transition-state theory on optB88-vdW//r2SCAN+rVV10 gives the reaction Ti(NMe2)4 → C8H23N4Ti* + H* (by C-H scission; Ti(NMe2)4 = tetrakis(dimethylamido)titanium) at a full inhibitor layer of butanethiol (bound by BuSH → C4H9S* + ½ H2; 5.7 per nm²) on bare Ru(0001) slab (A = 1.57 nm², P = 10 Pa) (remark: not checked against measurements; a surface atom is drawn up, over an unknown barrier; from a constrained structure, not a true saddle; with estimated vibrations) an Arrhenius activation energy of the reaction from the adsorbed state at 250 °C of 4.84 eV, a log10(k/s⁻¹) from the adsorbed state at 250 °C of -38.5 and a log10 of the reaction probability at 250 °C of -50.6.
transition-state theory on optB88-vdW//r2SCAN+rVV10 predicts that the reaction Ru(chd)(CO)3 → Ru(chd)(CO)2* + CO* (Ru(chd)(CO)3 = tricarbonyl(1,3-cyclohexadiene)ruthenium) at a full inhibitor layer of acetic acid (bound by AcOH → C2H3O2* + ½ H2; 5.6 per nm²) on TiN (100), bare (A = 1.78 nm², P = 10 Pa) (remark: not checked against measurements; from a constrained structure, not a true saddle; its electronic state is in doubt; with estimated vibrations) has an Arrhenius activation energy of the reaction from the adsorbed state at 250 °C of 3.55 eV and a log10(k/s⁻¹) from the adsorbed state at 250 °C of -22.8.
transition-state theory on HSE06-D3(BJ)//r2SCAN+rVV10 gives the reaction [C5H7O2]* + Hf(NMe2)4 → NMe2* + [C5H7O2]Hf(NMe2)3* (Hf(NMe2)4 = tetrakis(dimethylamido)hafnium) at a full inhibitor layer of acetylacetone (enol) (bound by Hacac + OH* → C5H7O2* + H2O; 3.3 per nm²) on amorphous HfO<sub>2</sub> surface bearing 6.7 OH groups per nm² (A = 1.19 nm², P = 10 Pa) (remark: not checked against measurements; from a constrained structure, not a true saddle; one patch of a glass that a learned potential made; with estimated vibrations) an Arrhenius activation energy of the reaction from the adsorbed state at 250 °C of 2.23 eV, a log10(k/s⁻¹) from the adsorbed state at 250 °C of -12.7 and a log10 of the reaction probability at 250 °C of -25.2.
transition-state theory on optB88-vdW//r2SCAN+rVV10 gives the reaction [C2H3O2]* + Ru(PhEt)(Et-chd) → [C2H3O2]Ru(PhEt)* + Et-chd (Ru(PhEt)(Et-chd) = (1-ethyl-1,4-cyclohexadiene)(ethylbenzene)ruthenium) at a full inhibitor layer of acetic acid (bound by AcOH + OH* → C2H3O2* + H2O; 3.4 per nm²) on amorphous SiO2 with 4.1 OH per nm² (1.45 nm² cell, gas at 10 Pa) (remark: not checked against measurements; from a constrained structure, not a true saddle; one patch of a glass that a learned potential made; the products lie above the transition state; the slab has a lower form; with estimated vibrations) an Arrhenius activation energy of the reaction from the adsorbed state at 250 °C of 2.23 eV, a log10(k/s⁻¹) from the adsorbed state at 250 °C of -8.5 and a log10 of the reaction probability at 250 °C of -18.9.
transition-state theory on HSE06-D3(BJ)//r2SCAN+rVV10 gives the reaction Ru(dmbd)(CO)2* + H2 → Ru(dmbd)(CO)2(H2) (which leaves the surface) on amorphous Si3N4 with 4.3 NH2 and 4.3 NH per nm², carrying the product of Ru(dmbd)(CO)3 → Ru(dmbd)(CO)2* + CO (1.16 nm² cell, gas at 10 Pa) (remark: not checked against measurements; its edge-sharing tetrahedra may be unusually reactive; one patch of a glass that a learned potential made; the slab has a lower form) an Arrhenius activation energy of the reaction from the adsorbed state at 250 °C of 1.09 eV, a log10(k/s⁻¹) from the adsorbed state at 250 °C of 2.7, a log10 k<sub>r</sub> (reverse reaction, k<sub>r</sub> in s⁻¹) at 250 °C of 7.4, a −k<sub>B</sub> d ln k<sub>des</sub>/d(1/T) of the gaseous product at 250 °C of 0.64 eV, a common logarithm of k<sub>des</sub> in s⁻¹ for the volatile product at 250 °C of 11.5 and a log10 of the reaction probability at 250 °C of -10.4.
transition-state theory on rev-vdW-DF2//r2SCAN+rVV10 gives the reaction O-H* + MoF6 → O-MoF5* + HF at a full inhibitor layer of acetic acid (bound by AcOH + OH* → C2H3O2* + H2O; 5.4 per nm²), less one molecule per cell, on amorphous Al<sub>2</sub>O<sub>3</sub> surface bearing 7.2 OH groups per nm² (A = 1.11 nm², P = 10 Pa) (remark: not checked against measurements; one patch of a glass that a learned potential made; the reference layer relaxed to a lower form; the slab has a lower form; with estimated vibrations) an Arrhenius activation energy of the reaction from the adsorbed state at 400 °C of 1.70 eV, a log10(k/s⁻¹) from the adsorbed state at 400 °C of -2.4, a log10 k<sub>r</sub> (reverse reaction, k<sub>r</sub> in s⁻¹) at 400 °C of 2.6 and a log10 of the reaction probability at 400 °C of -16.1.
transition-state theory on optB88-vdW//r2SCAN+rVV10 gives the reaction [C2H3O2]* + HfCpCl3 → Cl* + [C2H3O2]Hf(C5H5)Cl2* (HfCpCl3 = trichloro(cyclopentadienyl)hafnium) at a full inhibitor layer of acetic acid (bound by AcOH → C2H3O2* + ½ H2; 7.4 per nm²), less one molecule per cell, on bare W(110) slab (A = 1.48 nm², P = 10 Pa) (remark: not checked against measurements; an unconfirmed saddle; with estimated vibrations) an Arrhenius activation energy of the reaction from the adsorbed state at 250 °C of 2.36 eV, a log10(k/s⁻¹) from the adsorbed state at 250 °C of -10.5 and a log10 of the forward turnover frequency in s⁻¹ at 250 °C, neglecting the reverse reaction of -20.1.
transition-state theory on r2SCAN+rVV10 gives the reaction HfCl4 → HfCl3* + Cl* at a full inhibitor layer of bis(dimethylamino)dimethylsilane (bound by SiMe2(NMe2)2 → SiC6H17N2* + ½ H2; 2.0 per nm²) on bare Mo(110) slab (A = 1.54 nm², P = 10 Pa) (remark: not checked against measurements; from a constrained structure, not a true saddle; the inhibitors move aside, over an unknown barrier; the top may be a constrained point on the way into the layer; with estimated vibrations) an Arrhenius activation energy of the reaction from the adsorbed state at 250 °C of 0.64 eV, a log10 of the prefactor of the reaction from the adsorbed state in s⁻¹ at 250 °C of 12.8, a log10(k/s⁻¹) from the adsorbed state at 250 °C of 6.7, a log10 k<sub>r</sub> (reverse reaction, k<sub>r</sub> in s⁻¹) at 250 °C of -7.6 and a log10 of the reaction probability at 250 °C of -5.9.